formula, space group, case, method, E_vac − EF [eV]
CsY2Te3, P-3m1, (0001) surface, PBE, 1.5
orthorhombic Hf4CS(100) surface, Pnma, -, r2SCAN, 4.9
orthorhombic Ba2Pd2In(121) surface, Immm, -, r2SCAN, 2.6
ThGeSe, I4/mmm, (001) surface, r²SCAN+rVV10, 4.5
orthorhombic BaPd(010) surface, Cmcm, -, r²SCAN+rVV10, 2.2
CsPd3Bi2, R-3m, (0001) surface, r²SCAN+rVV10, 1.7
cubic Li2PdSb(110) surface, F-43m, -, r²SCAN+rVV10, 4.2
epsilon-TiH2, I4/mmm, (101) surface, r²SCAN+rVV10, 4.1
L12 LaPd3(110) surface, -, -, PBE, 3.7
tetragonal Er5Pt3(101) surface, I4/mcm, -, r2SCAN, 3.4
trigonal BaTh2N3(0001) surface, P-3m1, -, PBE, 2.5
Ni3S4, P-3m1, "(0001) surface, no spin", PBE, 5.7